Calculations on ScHfW6N2 (space group P4mm) with DFT-r2SCAN yield a mass density of 15.76 g cm⁻³, a decomposition energy ΔEd (compound minus competing phases) of 143 meV/atom, a cohesion energy of 7.48 eV/atom and a density of states at the Fermi level of 0.69 per eV per atom. With r²SCAN+U, we obtain for Li5Fe2O8 (space group P2, No. 3) a largest atom-resolved magnetic moment of 2.49 μB, a saturation magnetisation μ_0M_s of 0.00 T and a lowest energy among non-FM spin configurations, referenced to FM of -39 meV per magnetic atom. Calculations on KMoF4 (space group Immm, No. 71) with DFT-PBE yield a mass density of 3.39 g cm⁻³, a decomposition energy ΔEd (compound minus competing phases) of 2 meV/atom and a cohesion energy of 4.51 eV/atom. With DFT-r2SCAN, we obtain for KCuFe2O4 (space group P21) a formation enthalpy of -1.5 eV/atom. With DFT-r2SCAN, we obtain for MnThF6 (space group Cmmm, No. 65) a calculated Eg of 4.9 eV. Calculations on potassium bismuth sulfide (space group R-3m, No. 166) with DFT-PBE yield a mass density of 4.65 g cm⁻³, a decomposition energy ΔEd (compound minus competing phases) of -68 meV/atom and a cohesion energy of 3.19 eV/atom. Calculations on CoVO3 (space group Pnma, No. 62) with r²SCAN+rVV10 yield a magnetic moment per atom of 0.0 Bohr magnetons per atom. Calculations on LiThGeF7 (space group P1) with DFT-HSE06 yield a calculated Eg of 6.2 eV. Calculations on disulfur dichloride (space group Fdd2, No. 43) with r²SCAN+D4 yield a lattice energy of 43.9 kJ mol⁻¹. Calculations on RbZnP3O9 (space group R3, No. 146) with DD-r²SCANH with spin-orbit coupling yield an Eg^dir − Eg (DD-r2SCANH) of 0.14 eV. With DFT-r2SCAN, we obtain for YGa2 (space group P6/mmm, No. 191) a mass density of 6.07 g cm⁻³, a cohesion energy of 4.04 eV/atom and a density of states at the Fermi level of 0.36 per eV per atom. With DFT-r2SCAN, we obtain for Eu2AlSiO6 (space group P4/mmm, No. 123) an atomic volume of 10 A^3/atom.